Crystal & Case & Method & Remark & Result \\
\hline
amorphous gallium zinc oxide with an atomic Ga:Zn ratio of 2:1 & Zn atom (bonded to 4 O at 1.96 to 2.05 Å), defect-free, quenched sample 4 & LAK on r²SCAN geometries & such values missed their lab check; a learned potential made the glass; the sign means little, as η is near 1 & QCC C_Q for Zn-67 -17.4 MHz \\
amorphous indium zinc oxide with an atomic In:Zn ratio of 1:2 & Zn atom (bonded to 4 O; 2.45 Å from the defect) at interstitial H (charge +1; as a hydroxyl; nearest metals Zn at 2.3 Å, Zn at 2.4 Å, Zn at 2.5 Å, In at 2.6 Å and Zn at 2.7 Å) & r2SCAN & such values missed their lab check; a learned potential made the glass; includes a lasting rearrangement of the glass & QCC C_Q for Zn-67 14.3 MHz; EFG tensor asymmetry 0.68 \\
amorphous indium zinc oxide with an atomic In:Zn ratio of 2:1 & Zn atom (bonded to 4 O at 1.89 to 2.12 Å), defect-free, quenched sample 6 & LAK on r²SCAN geometries & such values missed their lab check; a learned potential made the glass & QCC C_Q for Zn-67 -30.0 MHz \\
amorphous In-Ga-Zn oxide (In:Ga:Zn = 2:1:3) & Zn atom (bonded to 4 O; 3.70 Å from the defect) at an O vacancy (charge 0; the missing O was bonded to 2 In and 2 Zn; nearest metals In at 1.6 Å, Zn at 1.8 Å, In at 2.3 Å, Zn at 2.5 Å and Zn at 3.4 Å) & LAK on r²SCAN geometries & such values missed their lab check; a learned potential made the glass & QCC C_Q for Zn-67 18.2 MHz \\
amorphous indium zinc oxide with an atomic In:Zn ratio of 1:3 & Zn atom (bonded to 4 O; 3.85 Å from the defect) at an O vacancy (charge +2; the missing O was bonded to 3 In and 1 Zn; nearest metals In at 2.0 Å, Zn at 2.3 Å, In at 2.4 Å, In at 2.7 Å and In at 3.5 Å) & r2SCAN & such values missed their lab check; a learned potential made the glass; includes a lasting rearrangement of the glass & QCC C_Q for Zn-67 25.6 MHz; EFG tensor asymmetry 0.21 \\
amorphous Ga-Zn oxide (Ga:Zn = 1:1) & Zn atom (bonded to 5 O at 1.98 to 2.23 Å), defect-free, quenched sample 3 & LAK on r²SCAN geometries & such values missed their lab check; a learned potential made the glass; the sign means little, as η is near 1 & QCC C_Q for Zn-67 -9.7 MHz \\
amorphous mixed oxide of indium, gallium and zinc in the atomic proportions 1:4:1 & Zn atom (bonded to 5 O at 1.89 to 2.34 Å), defect-free, quenched sample 5 & r²SCAN with semicore states & such values missed their lab check; a learned potential made the glass & QCC C_Q for Zn-67 -27.0 MHz \\
amorphous mixed oxide of indium, gallium and zinc in the atomic proportions 1:1:2 & Zn atom (bonded to 4 O; 2.56 Å from the defect) at interstitial H (charge -1; as a hydroxyl; nearest metals Zn at 2.5 Å, Zn at 2.6 Å, Zn at 2.6 Å, Zn at 2.6 Å and In at 2.7 Å) & r2SCAN & such values missed their lab check; a learned potential made the glass; it may ionize in a larger cell; metals trap two of the electrons, and in HSE06 such forms are almost never as stable as charge +1; includes a lasting rearrangement of the glass & QCC C_Q for Zn-67 26.9 MHz; EFG tensor asymmetry 0.45 \\
amorphous gallium zinc oxide with an atomic Ga:Zn ratio of 1:5 & Zn atom (bonded to 4 O; 3.60 Å from the defect) at an O vacancy holding one H (charge +1; as H on metal; the missing O was bonded to 1 Ga and 2 Zn; nearest metals Zn at 1.7 Å, Zn at 1.8 Å, Ga at 2.9 Å, Zn at 3.0 Å and Zn at 3.5 Å) & LAK on r²SCAN geometries & such values missed their lab check; a learned potential made the glass & QCC C_Q for Zn-67 22.4 MHz \\
amorphous gallium zinc oxide with an atomic Ga:Zn ratio of 1:2 & Zn atom (bonded to 4 O; to 5 O without the defect; 2.16 Å from the defect) at an O vacancy (charge 0; the missing O was bonded to 1 Ga and 3 Zn; nearest metals Zn at 1.5 Å, Ga at 1.7 Å, Zn at 2.2 Å, Zn at 2.2 Å and Zn at 3.3 Å) & LAK on r²SCAN geometries & such values missed their lab check; a learned potential made the glass & QCC C_Q for Zn-67 24.7 MHz \\
InGaZnO$_{4}$ with an amorphous structure & Zn atom (neighbours O at 1.96, 2.08 and 2.12 Å; H at 1.62 Å; nearest metal Zn at 2.88 Å; 1.62 Å from the defect) at an O vacancy with one H 4.0 Å away (charge -1; as H on metal; the missing O was bonded to 1 In, 1 Ga and 1 Zn; the metals nearest to the vacant site are Ga at 1.4 Å, In at 1.7 Å, Zn at 2.2 Å, Zn at 3.3 Å and In at 3.5 Å) & HSE06 on r²SCAN geometries & such values missed their lab check; a learned potential made the glass; metals trap two of the electrons, and in HSE06 such forms are almost never as stable as charge +1 & QCC C_Q for Zn-67 21.9 MHz; EFG tensor asymmetry 0.12 \\
amorphous mixed oxide of indium, gallium and zinc in the atomic proportions 1:3:2 & Zn atom (bonded to 4 O at 1.92 to 2.15 Å), defect-free, quenched sample 6 & r²SCAN with semicore states & such values missed their lab check; a learned potential made the glass; the sign means little, as η is near 1 & QCC C_Q for Zn-67 24.9 MHz \\
amorphous mixed oxide of indium, gallium and zinc in the atomic proportions 5:1:6 & Zn atom (bonded to 5 O at 1.95 to 2.24 Å), defect-free, quenched sample 5 & r²SCAN with semicore states & such values missed their lab check; a learned potential made the glass; the sign means little, as η is near 1 & QCC C_Q for Zn-67 25.6 MHz \\
amorphous indium zinc oxide with an atomic In:Zn ratio of 1:5 & Zn atom (bonded to 4 O; 3.57 Å from the defect) at an O vacancy holding one H (charge -1; as H on metal; the missing O was bonded to 1 In and 3 Zn; nearest metals Zn at 1.8 Å, Zn at 2.0 Å, Zn at 2.2 Å, In at 2.7 Å and Zn at 3.0 Å) & LAK on r²SCAN geometries & such values missed their lab check; a learned potential made the glass; it may ionize in a larger cell; metals trap two of the electrons, and in HSE06 such forms are almost never as stable as charge +1; includes a lasting rearrangement of the glass & QCC C_Q for Zn-67 15.2 MHz \\
amorphous mixed oxide of indium, gallium and zinc in the atomic proportions 1:2:1 & Zn atom (bonded to 4 O; 1.90 Å from the defect) at an O vacancy holding one H (charge +1; as H on metal; the missing O was bonded to 1 In and 2 Zn; nearest metals Zn at 1.9 Å, In at 1.9 Å, Zn at 1.9 Å, Ga at 3.5 Å and Ga at 3.7 Å) & r2SCAN & such values missed their lab check; a learned potential made the glass; includes a lasting rearrangement of the glass & QCC C_Q for Zn-67 -26.3 MHz; EFG tensor asymmetry 0.54 \\
amorphous mixed oxide of indium, gallium and zinc in the atomic proportions 3:2:1 & Zn atom (neighbours O at 1.94, 1.99, 2.08 and 2.17 Å; H at 1.85 Å; nearest metal In at 3.08 Å; 1.85 Å from the defect) at interstitial H (charge -1; as H on metal; nearest metals Zn at 1.8 Å, In at 1.9 Å, Ga at 2.6 Å, Ga at 3.0 Å and In at 3.0 Å) & LAK on r²SCAN geometries & such values missed their lab check; a learned potential made the glass; usually not the lowest form at this charge; the sign means little, as η is near 1 & QCC C_Q for Zn-67 -19.6 MHz; EFG tensor asymmetry 0.94 \\